Within HSE06, AgAuCuSbTe4 (P222) is found to have a computed band gap of 0.00 eV.
Within r2SCAN, Zn2SnSiAs4 (I-42m) (remark: without LO-TO splitting) is found to have a highest zone-center phonon of 407 cm⁻¹.
Within HSE06, ZrTiZn (I4mm) is found to have a bulk modulus of 111 GPa.
Ga4AlSb4As (I-4m2) was studied in HSE06, where its bulk modulus equals 57 GPa.